First-principles data

## isolated HfO2(111) slab of 5 cation planes constructed from the rhombohedral R3 phase, indexed on a 5.1 × 5.1 × 5.1 Å cell, with 2 × (O replaced by 2 F) on each face per 44 Å² cell, faces named by its polarization as cut
r2SCAN+rVV10 results
remark: not checked against measurements; the film left that phase as it relaxed, and what it became depends on the search
mean bond distance of F with cation coordination number 1 at the P⁺ face: 1.89 Å
mean Bader atomic charge of F with cation coordination number 1 at the polarization's positive end face: -0.67 e
mean bond length of fluorine with 2 cation neighbours on the positively polarised face: 2.13 Å
average Bader charge of F_2c on the P+ surface: -0.75 e
mean bond length of oxygen with 3 cation neighbours on the positively polarised face: 2.09 Å
average Bader charge of O_3c on the P+ surface: -1.30 e